Simulation summary

crystal	space group	case	method	result	observed
rock-salt YS	Fm-3m	ε_biax = +1.6% in the (001) plane	DFT (PBEsol)	theoretical density 4.800 g/cm^3; ⟨d_NN⟩ 2.721 angstrom; shortest S–neighbor distance in the first coordination shell 2.721 angstrom; distance from S to its farthest first-shell neighbor 2.773 angstrom; out-of-plane strain ε_⊥ for the (001) orientation -0.302 %	unstrained YS (Fm-3m): density 4.83 g/cm³
Cd2TiSnO6	R3	-	DFT (PBEsol)	theoretical density 6.506 g/cm^3; ⟨d_NN⟩ 2.025 angstrom; length of lattice vector a 5.380 angstrom; c-axis length 14.89 angstrom; mean interatomic distance between titanium and its 6 nearest neighbouring atoms 1.989 angstrom; mean interatomic distance between tin and its 6 nearest neighbouring atoms 2.084 angstrom	-